Calculated properties

Calculations on rhombohedral BaZr(BO$_{3}$)$_{2}$ [R$\bar{3}$, rhombohedral] with PET-OMAD, Reuss's bound at 300 K (on a structure that the potential relaxed and DFT didn't) yield a Reuss-averaged bulk modulus B$_{R}$ at room temperature (ML potential) of 71 GPa.

Calculations on Lu2CoCuB8 [Amm2, #38] with PET-OMat, Reuss's bound at 300 K, on a structure that the potential relaxed and DFT didn't yield a Reuss-averaged bulk modulus B$_{R}$ at room temperature (ML potential) of 184.6 GPa.